First-principles data

[r²SCAN] NaSc3S4 (space group R-3m): volume = 18.8 Å³/atom
[r²SCAN] Tb4CO3 (space group P2/c): density = 9.83 g/cm³, energy above competing phases = 26 meV/atom, states at Fermi level = 0.24 per eV per atom
[r²SCAN] double perovskite Ca2ScNbO6: volume = 12.2 Å³/atom
[r²SCANh, of the electrons alone, at long wavelengths] YAu8Sc7S16 (space group Pm): refractive index = 2.760, birefringence = 0.377
[DD-RSH-CAM with spin-orbit coupling] InSi2P (space group Pmn21): calculated excess of the least direct gap over the band gap by DD-RSH-CAM = 0.00 eV
[HSE] MnTeO4 (space group P2/c): calculated band gap = 1.59 eV
[GGA-PBEsol] Na2AgAlSb2 (space group P-4m2): density = 4.80 g/cm³, energy above competing phases = 43 meV/atom, states at Fermi level = 0.08 per eV per atom
[r²SCAN] Al2SiB2 (space group Pnma): net magnetic moment = 0.00 μB/atom